Computed values

With DD-RSH-CAM, we obtain for C<sub>Al</sub> in alpha-AlF<sub>3</sub> a closest carbon–fluorine distance, charge state +1 of 1.27 Å, a displacement of C from the lattice site in charge state +1 of 0.64 Å, a closest carbon–fluorine distance, charge state 0 of 1.30 Å, a displacement of C from the lattice site in charge state 0 of 0.58 Å, a closest carbon–fluorine distance, charge state -1 of 1.40 Å and a displacement of C from the lattice site in charge state -1 of 1.77 Å.